With hybrid DFT (HSE06), we obtain for a Ca atom occupying a Ba lattice site in Ba4O3 (barium oxide) (No. 215) (1 out of 16) an energy of substitution of -0.16 eV.

With HISS, we obtain for the (11-20) surface of La2PtPd (R-3m) (4.2 Å film) (remark: doubtful: it includes the strain energy of another functional's geometry) a surface formation energy of 0.93 J m-2.

With hybrid DFT (HSE06), we obtain for Zr5NbB3C2 (No. 12) a heat of formation of -0.71 eV/atom.

Calculations on a neutral O vacancy in potassium dithiomolybdate (No. 15) (28-atom cell, μi = μi(pure element)) with hybrid DFT (HSE06) yield a defect formation energy of 4.30 eV.

With DFT-PBEsol, we obtain for a neutral Y vacancy in LaY2In6 intermetallic (No. 191) (27-atom cell, μi = μi(pure element)) a defect formation energy of 2.39 eV.

With hybrid DFT (HSE06), we obtain for the (10-10) surface of Co2AuCuSn4 intermetallic (No. 164) (10.5 Å thin film) (remark: doubtful: it includes the strain energy of another functional's geometry) a surface formation energy of 1.10 J m-2.

Calculations on an Al atom occupying a B lattice site in dinickel boride (No. 140) (x_Al = 6.25%) with hybrid DFT (HSE06) yield a near-Fermi-level density of states (DOS, window half-width ≈ 0.4 eV) of 0.380 states/eV per atom.

With DFT-PBEsol, we obtain for the (100) surface of GdOs2Si2 (I4/mmm) (6.2 Å film) a net spin moment of 1.42 Bohr magnetons per atom.